Computed values

DFT-r2SCAN predicts that a (100) slab of Ru₅Si₃ in Pbam, #55 (half a plane of Ru termination above half a plane of Ru and Si) has a work function φ of 4.45 eV.
DFT-r2SCAN predicts that a (111) slab of rock-salt scandium monosulfide (Sc termination above S) has a work function φ of 4.03 eV.
DFT-r2SCAN predicts that the (10-11) surface of Nb2Mn3Ni in P63/mmc (ending in half a plane of Nb over 2 Mn) has a work function φ of 4.18 eV.
DFT-r2SCAN gives a (110) slab of magnesium heptaboride (MgB₇) in Imma, #74 (half a plane of B termination above Mg) a work function φ of 3.57 eV.
DFT-r2SCAN gives a (001) slab of Y₂Pt₃CuSi₄ in P4̄m2, #115 (Pt termination above 2 Si) a work function φ of 4.85 eV.
DFT-r2SCAN predicts that the (110) surface of C15 YIr2 in Fd-3m (ending in YIr over Ir) has a work function φ of 3.58 eV.
DFT-r2SCAN gives the (0001) surface of Hf3NbC4 in R-3m (ending in half a plane of Nb over C) a work function φ of 2.99 eV.
DFT-r2SCAN predicts that a (110) slab of BaNb₈O₁₄ in Pbam, #55 (half a plane of Ba₂O₂ termination above Nb) has a work function φ of 3.39 eV.